DFT results

* In2Al2PAs3 in Amm2, #38, neutral Al antisite on the P site (AlP), 32-atom cell, from the pure elements: mBEEF (remark: doubtful: it includes the strain energy of another functional's geometry) E_form 3.1 eV
* Ru5Rh4Pt in Pm, #6, neutral missing Ru atom (VRu) (site 3 of 5), 40-atom cell, from the pure elements: PBEsol E_form 2.2 eV
* Y3Sc2In3N8 in C2/m, #12, neutral missing Y atom (VY) (site 1 of 2), 32-atom cell, from the pure elements: PET-OMat-S (machine-learned potential) E_form 8.2 eV
* Pd3Ni2 in C2/c, #15, neutral Ni antisite on the Pd site (NiPd) (next to 6 Ni and 6 Pd), 30-atom cell, Pd-rich: r2SCAN E_form 0.0 eV
* TlCuZrSe3 in Cmcm, #63, neutral missing Se atom (VSe) (4-fold site), 36-atom cell, from the pure elements: r2SCAN E_form 2.9 eV
* ScGeSbTe4 in Cm, #8, neutral interstitial Cu atom (Cu_i), 42-atom cell, from the pure elements: PBEsol E_form 0.0 eV
* La2AgAl7 in P-4m2, #115, neutral missing Al atom (VAl) (site 5 of 5), 30-atom cell, from the pure elements: HSE06 (remark: doubtful: it includes the strain energy of another functional's geometry) E_form 0.8 eV
* TiW in R3, #146, neutral missing Ti atom (VTi) (12-fold site), 32-atom cell, W-rich: PBEsol E_form 2.8 eV
* Ga5AlAs3Sb3 in P3m1, neutral Al-on-Sb antisite (next to 1 Al and 3 Ga), 48-atom cell, from the pure elements: PBEsol+D3 (remark: doubtful: it includes the strain energy of another functional's geometry) E_form 1.3 eV
* Hf3VS8 in P2/m, #10, neutral missing S atom (Va_S) (site 3 of 4), 24-atom cell, from the pure elements: rVV10 E_form 3.9 eV
* Hf3Rh2Al3 in P-62m, neutral Hf-on-Rh antisite, 24-atom cell, from the pure elements: LDA (remark: doubtful: it includes the strain energy of another functional's geometry) E_form 3.3 eV
* Y3Sc2AlN6 in C2/m, #12, neutral Sc antisite on the Y site (ScY) (site 2 of 2), 36-atom cell, from the pure elements: PBEsol E_form -0.5 eV